Simulation summary

| formula | system | theory | remark | result |
|---|---|---|---|---|
| 2×1-reconstructed Si(100) with each dimer atom terminated by one H | reaction Si-H* + AlMe3 → Si-AlMe2* + CH4 (ligand exchange on a hydrogen-ended surface), 1.18 nm² cell | HSE06-D3(BJ)//r2SCAN+rVV10 | not checked against measurements | E_ads of the unreacted molecule (negative = bound) -0.61 eV; ΔE_rxn from the separated reactants to the separated products -0.87 eV; product-complex energy relative to the separated reactants (products adsorbed, not yet desorbed) -1.09 eV; product desorption energy 0.22 eV |
| α-cristobalite SiO2(101) with 4.9 single silanols per nm² | etch step (*O)2SiF2 + HCOOH(g) → (*O)SiF2(OCHO) + *OH (HCOOH breaking the Si-O back bond; once the site has reacted with 1 HF), 1.63 nm² cell | r2SCAN+rVV10 | not checked against measurements | adsorption energy ΔE_ads of the unreacted species (more negative = more strongly bound) -0.67 eV; reaction energy ΔEr (product relative to isolated reactants) 0.00 eV; ΔEr for the best of the sites examined (separated reactants to product) -0.10 eV |
| stepped silicon (001)-(2×1) surface, rebonded SB edge structure, all other surface sites capped by H | reaction SiH2Cl2(g) → SiHCl2* + H* (dissociative adsorption; SiHCl2 goes to the Ge atom and H to the Si atom) at two neighbouring rebonded atoms at a step's foot (bare Si and bare Ge), 4.73 nm² cell | RPBE//r2SCAN+rVV10 | not checked against measurements | E_ads of the unreacted molecule (negative = bound) 0.04 eV; ΔE_rxn from the separated reactants to the product -1.72 eV |
| bare monoclinic HfO2(-111) | reaction SiMe3Cl → SiMe3* + Cl* (dissociative adsorption), 1.31 nm² cell | HSE06-D3(BJ)//r2SCAN+rVV10 | not checked against measurements | E_ads of the unreacted molecule (negative = bound) -0.99 eV; ΔE_rxn from the separated reactants to the product -2.44 eV |
| Ge(100)-(2×1), with one OH and one H on each dimer, and every OH on the same side of the row | reaction O-H* + BCl3 → O-BCl2* + HCl (first ligand exchange), 1.28 nm² cell | ωB97M-V//r2SCAN+rVV10 | not checked against measurements | E_ads of the unreacted molecule (negative = bound) -1.57 eV; ΔE_rxn from the separated reactants to the separated products -0.89 eV; product-complex energy relative to the separated reactants (products adsorbed, not yet desorbed) -1.16 eV; product desorption energy 0.27 eV |
| H-covered 4H-SiC(0001) | reaction NH3(g) + H* → NH2* + H2(g) (exchange with a surface group; the two bonds swap partners) at a surface Si atom, 0.98 nm² cell | rev-vdW-DF2//r2SCAN+rVV10 | not checked against measurements | E_ads of the unreacted molecule (negative = bound) -0.10 eV; ΔE_rxn from the separated reactants to the separated products -0.48 eV; product-complex energy relative to the separated reactants (products adsorbed, not yet desorbed) -0.52 eV; product desorption energy 0.05 eV |
| β-Si3N4(0001) with 6.0 NH2 and 6.0 NH per nm² | reaction N-SiH2I* + NH2 → N-SiHI* + NH3 (hydrogen abstraction by a radical; following N-H* + SiH2I2 → N-SiH2I* + HI; the grafted Si is bonded to one NH of the surface), 1.50 nm² cell | RPBE//r2SCAN+rVV10 | not checked against measurements; no other adsorption site was searched | binding energy of the reactant to the surface (negative if bound) -0.03 eV |